With MS-B86bl, we obtain for BaRu2P2 (Fmmm, #69) an atomic volume of 20.0 Å^3/atom. Calculations on GaSH (P-6m2, #187) with DFT-r2SCAN yield an atomic volume of 12.0 Å^3/atom. With PET-OMAD-S (machine-learned potential), we obtain for HfGaS (P4/nmm, #129) an atomic volume of 16.9 Å^3/atom. Calculations on K2La2SSe3 (P3m1, #156) with DFT-r2SCAN yield an atomic volume of 31.7 Å^3/atom.